Computed values

The (11-20) surface of NiAl3 in R-3m (5.6 Å film) was studied in PBEsol, where its work function equals 4.33 eV.
A neutral vacant Ag site (VAg) (site 1 of 4) in In2Ag9Au in #123 (24-atom supercell, elemental reference states) was studied in PBEsol (remark: doubtful), where its formation energy equals 0.81 eV.